amorphous SiO2 slab bearing 4.1 OH per square nanometer of surface, band of the Si-O stretch of O bonded to Hf and Si (one mode per cell) at the reacting site before the step O-H* + O-Hf(OH)3* → (O)2Hf(OH)2* + H2O (earlier: HfCl4 binds at O-H and loses Cl as HCl, then H2O replaces the grafted group's Cl with OH, releasing HCl (three times)), cell area 1.5 nm² by r2SCAN+rVV10 (remark: one small patch, and a learned potential made the glass) -> average bond length for the stretching mode 1.579 Å, interatomic force constant along the bond axis, from the Cartesian Hessian 32.2 eV/Å², portion of the band attributable to the stated motion 65 %
SnF4(001), reaction SnBr4* → Sn vacancy + SnBr4(g) at a top Sn atom (originally bonded to 6 F), 1.65 nm² cell by rev-vdW-DF2//r2SCAN+rVV10 (remark: not checked against measurements; a state may be metastable) -> E_des of the etch product 1.38 eV